Computed values

According to r2SCAN+rVV10+SOC, Ga substituting for Si (site 2 of 5) in Sn2Si5C6Ge (Cm) (6.67% Ga) has a D(E) averaged from about 0.4 eV below to about 0.4 eV above EF of 0.076 states/eV per atom.
At the HSE level, a niobium atom occupying a titanium lattice site (NbTi) in hexagonal TiCu₂ (P6/mmm, no. 191) (1 in 9) shows a D(E) averaged from about 0.4 eV below to about 0.4 eV above EF of 0.500 states/eV per atom.